{"compound": "monoclinic HfO2", "space_group": "#14", "system": "La_Hf center, charge +2, spin 3/2, about C1 symmetry, nucleus: Hf with 7 O at 2.05 to 2.18 Å, 7.86 Å from the atom with the most spin", "method": "PBEsol on HSE06 geometries", "remark": "a lower, rearranged state exists", "net spin on the atom (in its Voronoi cell) [electrons]": -0.014}
{"compound": "4H-CSi", "system": "Ag_Si center, 4H polytype, charge 0, spin 3/2, on the hexagonal site of Si, about C3v symmetry, nucleus: Si with 4 C at 1.84 to 1.89 Å, 3.11 Å from the atom with the most spin, mean of 6 alike", "method": "PBEsol on HSE06 geometries", "net spin on the atom (in its Voronoi cell) [electrons]": 0.019}